{"compound": "amorphous indium-zinc oxide (2:1 In:Zn)", "system": "O atom (bonded to 3 In; 3.40 Å from the defect) at interstitial H (charge +1; as a hydroxyl; nearest metals Zn at 2.3 Å, In at 2.6 Å, In at 2.7 Å, In at 2.8 Å and In at 2.8 Å)", "method": "HSE06 on r2SCAN geometries", "remark": "such values missed their lab check; a learned potential made the glass", "¹⁷O NMR quadrupolar coupling parameter C_Q [MHz]": 5.12}